First-principles data

| crystal | space group | system | theory | remark | result |
|---|---|---|---|---|---|
| Pd8Se7S | P1 | at 4.5 GPa | GGA-PBEsol | doubtful: the average over energy may be far from the value at the Fermi level itself, and can even change the other way | density of states within about 0.4 eV of the Fermi energy 0.325 states/eV per atom |
| trigonal HfZr3Ti3Tl intermetallic | P3m1, #156 | - | r2SCAN meta-GGA | - | density of states within about 0.4 eV of the Fermi energy 1.053 states/eV per atom |
| monoclinic Au3In3S3Te2Se | Cm, #8 | - | GGA-PBEsol | - | density of states within about 0.4 eV of the Fermi energy 0.310 states/eV per atom |
| trigonal hafnium aluminum niobium nitride HfAlNbN3 | P-3m1, #164 | ordering with P-3m1 symmetry, 33% of pairs unlike | TASK | - | density of states within about 0.4 eV of the Fermi energy 0.235 states/eV per atom |
| triclinic TaV5Nb intermetallic | P-1, #2 | under 20 GPa | SOGGA11 | - | density of states within about 0.4 eV of the Fermi energy 1.375 states/eV per atom |
| ZrTaBSn | P3m1 | on the lattice of ZrTaCSn | r2SCAN meta-GGA | - | density of states within about 0.4 eV of the Fermi energy 0.360 states/eV per atom |
| Na6FeS4 | P63mc | - | SOGGA | - | density of states within about 0.4 eV of the Fermi energy 0.303 states/eV per atom; spin polarisation near the Fermi level -99.73 %; maximum local spin moment 3.189 Bohr magnetons |
| monoclinic Ir6CoNi intermetallic | C2/m, #12 | 120° spiral spin structure | SOGGA | - | density of states within about 0.4 eV of the Fermi energy 1.199 states/eV per atom; maximum local spin moment 0.360 Bohr magnetons; total energy relative to the calculation initialised with parallel magnetic moments 3.853 meV per Co atom |
| orthorhombic Mg3HfTi2Pt6 intermetallic | Cmmm, #65 | - | AM05 | - | density of states within about 0.4 eV of the Fermi energy 0.590 states/eV per atom; spin polarisation near the Fermi level 3.01 %; maximum local spin moment 0.399 Bohr magnetons |
| TiMoCo6 | P4/mmm | P4/mmm order with 33% unlike pairs | GGA-PBEsol | - | density of states within about 0.4 eV of the Fermi energy 1.068 states/eV per atom; energy relative to the Fm-3m ordering -0.168 meV/atom |
| orthorhombic hafnium cobalt germanide Hf3Co4Ge4 | Immm, #71 | - | BEEF-vdW | - | density of states within about 0.4 eV of the Fermi energy 0.712 states/eV per atom |
| orthorhombic Mn2Pd4SiGe | Amm2, #38 | magnetic moments reversed on every other (010) plane | r2SCAN meta-GGA | - | density of states within about 0.4 eV of the Fermi energy 0.335 states/eV per atom; maximum local spin moment 4.091 Bohr magnetons |
| monoclinic In6PN2Sb3 | Cm, #8 | - | r2SCAN meta-GGA | - | density of states within about 0.4 eV of the Fermi energy 0.179 states/eV per atom |
| trigonal barium tantalum chromium oxide Ba3Ta2CrO9 | P-3m1, #164 | under uniaxial strain of +2% in the [0001] direction | DFT-LDA | - | density of states within about 0.4 eV of the Fermi energy 0.159 states/eV per atom; spin polarisation near the Fermi level -62.97 %; maximum local spin moment 1.911 Bohr magnetons |
| tetragonal palladium sulfide Pd4S | P-42_1c, #114 | - | AM05 | - | density of states within about 0.4 eV of the Fermi energy 0.600 states/eV per atom |
| orthorhombic Cr2B | - | (001) biaxial strain, ε_∥ = +3.6%, ε_⊥ = 0 | r2SCAN meta-GGA | - | density of states within about 0.4 eV of the Fermi energy 0.807 states/eV per atom; E_strained − E_unstrained 52.41 meV/atom; mean in-plane stress σ_∥ (positive = tensile) 23.12 GPa |
| trigonal Pd2AsTe3 | P-3m1, #164 | - | GGA-PBEsol | - | density of states within about 0.4 eV of the Fermi energy 0.418 states/eV per atom |
| tetragonal titanium molybdenum tungsten oxide TiMoWO9 | P4mm, #99 | - | r2SCAN meta-GGA | doubtful | density of states within about 0.4 eV of the Fermi energy 0.305 states/eV per atom; maximum local spin moment 0.644 Bohr magnetons |
| Pt3O4 | Pm-3n | -1.5% uniaxial strain along [001] | HSE06 hybrid DFT | doubtful | density of states within about 0.4 eV of the Fermi energy 0.295 states/eV per atom |
| rhombohedral Ca4Ni4Si3Ge | R3, #146 | - | DFT-LDA | - | density of states within about 0.4 eV of the Fermi energy 0.397 states/eV per atom |
| triclinic Hf4NbVSe6Te6 | P1, #1 | - | r2SCAN+rVV10 | - | density of states within about 0.4 eV of the Fermi energy 0.293 states/eV per atom; spin polarisation near the Fermi level 33.28 %; maximum local spin moment 1.968 Bohr magnetons |
| hexagonal copper indium antimonide CuIn6Sb2 | P-62m, #189 | ordering with P-62m symmetry, 50% of pairs unlike | BEEF-vdW | - | density of states within about 0.4 eV of the Fermi energy 0.447 states/eV per atom |
| tetragonal Ru2Co11NiZn2 intermetallic | I4/mmm, #139 | +2% biaxial strain parallel to (001) | GGA-PBEsol | - | density of states within about 0.4 eV of the Fermi energy 1.563 states/eV per atom; spin polarisation near the Fermi level -26.93 %; maximum local spin moment 1.569 Bohr magnetons; E_strained − E_unstrained 6.493 meV/atom; mean in-plane stress σ_∥ (positive = tensile) 4.541 GPa |
| orthorhombic Ti5TaRu6 intermetallic | Cmmm, #65 | (100) biaxial strain, ε_∥ = -3%, ε_⊥ = 0 | vdW-DF2 | - | density of states within about 0.4 eV of the Fermi energy 0.500 states/eV per atom |
| monoclinic La2Pd3PtAgGa3 | Cm, #8 | -1% biaxial strain parallel to (001) | r2SCAN meta-GGA | doubtful: it relaxed to a cell whose proportions differ from the given one's by over 8% | density of states within about 0.4 eV of the Fermi energy 0.558 states/eV per atom; E_strained − E_unstrained 1.120 meV/atom; mean in-plane stress σ_∥ (positive = tensile) -0.565 GPa |
| Ni6AlGaSi4 | P6/mmm | - | GGA-PBEsol | - | density of states within about 0.4 eV of the Fermi energy 0.358 states/eV per atom; VRH shear modulus G 88.60 GPa; Young's modulus (Voigt–Reuss–Hill average) 227.4 GPa; elastic stiffness coefficient c11 298.1 GPa; elastic stiffness coefficient c12 124.4 GPa; elastic stiffness coefficient c13 93.04 GPa |
| orthorhombic Ca2Ag intermetallic | Pnma, #62 | - | r2SCAN meta-GGA | - | density of states within about 0.4 eV of the Fermi energy 0.742 states/eV per atom; total-energy difference E − E_I4/mcm 11.62 meV/atom |
| monoclinic Mn2CP2O2 | C2/m, #12 | - | DFT-LDA | - | density of states within about 0.4 eV of the Fermi energy 0.449 states/eV per atom; maximum local spin moment 3.115 Bohr magnetons |
| hexagonal hafnium nickel germanide HfNi6Ge6 | P6/mmm, #191 | +0.75% biaxial strain parallel to (0001) | DFT-LDA | - | density of states within about 0.4 eV of the Fermi energy 0.589 states/eV per atom |
| tetragonal scandium silver oxide ScAg2O4 | I4_1/a, #88 | under uniaxial strain of +1.5% in the [001] direction | LAK | doubtful: the average over energy may be far from the value at the Fermi level itself, and can even change the other way | density of states within about 0.4 eV of the Fermi energy 0.511 states/eV per atom |
| NbMn2Ga | Fm-3m | spins alternating (001) planes | HSE06 hybrid DFT | - | density of states within about 0.4 eV of the Fermi energy 0.443 states/eV per atom; spin polarisation near the Fermi level -13.32 %; maximum local spin moment 4.172 Bohr magnetons |
| MnGeSe4 | P2/m | no spin | DFT-LDA | - | density of states within about 0.4 eV of the Fermi energy 0.932 states/eV per atom |